Computed values

Within scalar-relativistic MP2, the K + Cd system (two neutral atoms in free space) (lowest potential curve found, separated-atom asymptote set to zero) (remark: not checked against measurements) is found to have a two-body interaction energy at 1.3 Å separation of 44.38 eV, a two-body interaction energy at 1.4 Å separation of 31.11 eV, a two-body interaction energy at 1.5 Å separation of 22.09 eV, a two-body interaction energy at 1.6 Å separation of 15.92 eV, a two-body interaction energy at 1.8 Å separation of 8.697 eV and a two-body interaction energy at 2 Å separation of 4.964 eV.
the Cd + Bi system (two neutral atoms in free space) (lowest potential curve found, separated-atom asymptote set to zero) was studied in scalar-relativistic LDA (remark: not checked against measurements; lacks spin-orbit coupling, which matters here), where its two-body interaction energy at 2 Å separation equals 3.779 eV, its two-body interaction energy at 2.2 Å separation equals 1.006 eV, its two-body interaction energy at 2.4 Å separation equals -0.073 eV, its two-body interaction energy at 2.6 Å separation equals -0.364 eV and its two-body interaction energy at 2.8 Å separation equals -0.525 eV.